Calculated properties

Al6Ag2CoRu (space group P3m1) (-3.6% biaxial strain in the (10-10) plane, other dimensions held) was studied in HSEsol+SOC, where its electronic density of states near the Fermi level (within about 0.2 eV) equals 0.260 states/eV per atom, its strain energy per atom equals 44.31 meV per atom and its average in-plane stress (σxx + σyy)/2 (tensile > 0) equals -13.85 GPa.

Within SOGGA, Cu3Al2Co2 (space group I4mm) is found to have an electronic density of states near the Fermi level (within about 0.2 eV) of 0.699 states/eV per atom, an electron spin polarization in an energy window around EF of -34.96 % and a maximum spin magnetic moment on a single atom of 1.528 Bohr magnetons.

Within PBEsol, Ta3CP (space group Cmcm) (on the lattice of V3CP) is found to have an electronic density of states near the Fermi level (within about 0.2 eV) of 0.388 states/eV per atom.

Within PBEsol, AlPdMg2 (space group P4/mmm) (-1.2% uniaxial strain along [100]) is found to have an electronic density of states near the Fermi level (within about 0.2 eV) of 0.345 states/eV per atom, a Fermi velocity averaged over the Fermi surface of 9.049 10⁵ m/s, a strain energy per atom of 0.408 meV per atom and a tension-positive uniaxial stress of -0.428 GPa.